Calculated properties

Q: What does HISS give for Na(Hf) in rock-salt hafnium monocarbide (substituted fraction x = 1/16)?
A: The N(E) within ~0.4 eV of E_F is 0.189 states/eV per atom.

Q: What does optB88-vdW give for Ca(Sr) in Ga4CuIr3Sr2 [P-4m2] (with 25% calcium)?
A: The N(E) within ~0.4 eV of E_F is 0.464 states/eV per atom.

Task: estimate the PBEsol result for Zr substituting for Hf in HfCrPt6 [P4/mmm] (1 in 4).
Answer: N(E) within ~0.4 eV of E_F 0.863 states/eV per atom, spin polarization ratio near the Fermi energy 53.86 %, cell spin magnetic moment 11.54 Bohr magnetons and highest spin magnetic moment among all atomic sites 2.978 Bohr magnetons

Task: estimate the r2SCAN+SOC result for Ru(Ir) in Ir2MoMg [P4/mmm] (substituted fraction x = 1/16).
Answer: N(E) within ~0.4 eV of E_F 0.600 states/eV per atom